With GGA-PBEsol, we obtain for CaAuH₃ (space group R3m, No. 160) a frequency of the lowest Γ-point optical mode (negative values denote imaginary frequencies) of -193.8 cm⁻¹.